EAM (force field) run on tetragonal CuFe (space group P4/mmm, no. 123) (remark: doubtful: the cell and its end members may not have kept one structure) finished: energy of mixing from Fe and Cu in the Fm-3m structure = 8.550 meV/atom